When Pd6Ag2S(211) surface (Fm-3m, No. 225) is calculated with r2SCAN meta-GGA, the surface energy is 1.37 J/m².
When CdInAsS (Pca2_1, No. 29) is calculated with HSE06 hybrid DFT, the calculated least direct gap is 1.25 eV and the calculated band gap with spin-orbit coupling is 1.16 eV.
We ran r2SCAN meta-GGA on Zr4CN(100) surface (I4_1md, No. 109) (remark: on (100), with the saddle 1.10 eV below the gas) and found that its barrier to splitting gaseous H2O in r2SCAN is 0.00 eV.
When Sc5ZrN4 (C2/m, No. 12) is calculated with r2SCAN meta-GGA, the density is 4.38 g/cm³, the energy above competing phases is 69 meV/atom, the cohesive energy is 6.19 eV/atom and the states at Fermi level is 0.39 per eV per atom.
We ran r2SCAN meta-GGA on Ga35VN36 (P3m1, No. 156) and found that its energy of formation is -0.65 eV per atom.
When AlTeI (Pnma) is calculated with the RPA on parting layers (on PBEsol's orbitals, with r2SCAN+rVV10's spacing and relaxation), the exfoliation energy by the RPA is 10.8 meV/Å².
When ordered In0.5Ga0.5Se (P3m1, No. 156) is calculated with an optimally tuned hybrid (PBE-based, with a spin-orbit correction), the calculated excess of the least direct gap over the band gap, by the optimally tuned hybrid is 0.52 eV.
We ran r2SCAN meta-GGA on Ru16Si15Sb (Fm-3m) and found that its shear modulus is 119 GPa and its Young's modulus is 310 GPa.